(100)-oriented FrRb4H5 surface (Immm), film thickness 8.5 Å by r²SCAN => surface energy 0.3 J m⁻²
(010)-oriented Ti4CN3 surface (P2/c), film thickness 12.0 Å by r²SCAN => surface energy 3.0 J m⁻²